Computed values

ordered Sn0.75Ge0.25 in I-42d, tetragonal was studied in MACE-MPA-0 (machine-learned potential), where its enthalpy of mixing ΔH_mix with respect to pure I41/amd tin and I41/amd germanium equals 7.466 meV/atom.
ordered Sn0.25Ge0.75 in I-42d, tetragonal was studied in DFT (PBE) (remark: doubtful: the cell and its end members may not have kept one structure), where its enthalpy of mixing ΔH_mix with respect to pure I41/amd tin and I41/amd germanium equals 17.47 meV/atom.